First-principles data

compound & symmetry & method & result \\
\hline
trigonal LiCdAl3Si3O12 & P-3, No. 147 & r²SCAN & volume 12 Å³/atom \\
orthorhombic Tc2NiRu & Cmcm, No. 63 & r²SCAN & bulk modulus 313 GPa \\
trigonal CsPa3O2N4 & P-3m1, No. 164 & r2SCAN+rVV10 & formation energy -2.4 eV/atom \\
tetragonal WRe & P4_2/mmc, No. 131 & r²SCAN & formation energy 0.1 eV/atom \\